Task: estimate the r²SCAN result for Li2PdH6 (Fm-3m) (carriers: electrons, per-atom: 0.1).
Answer: r2SCAN superconducting T_c for n-type doping of 0.1 electrons/atom 91.3 K, superconducting T_c from an anisotropic r2SCAN calculation with 0.1 extra electrons/atom 100.2 K, electron-phonon coupling strength calculated with r2SCAN for 0.1 added electrons per atom 5.11 and ω_log (r2SCAN, electron doping of 0.1 e/atom) 15.6 meV